Computed values

Bi2S4Sr3Te2 (R-3m)
functional: HSE06+D3(BJ)
theoretical widest gap near the Fermi level: 1.578 eV
theoretical gap between filled and empty levels: 1.578 eV

AgBi3O4Br2 (Amm2), Sn substituting for Bi (site 2 of 3), 1 in 9
functional: HSE06
theoretical widest gap near the Fermi level: 1.317 eV
theoretical gap between filled and empty levels: 1.317 eV
net spin moment of the cell: 1 μB
largest spin moment on one atom: 0.181 μB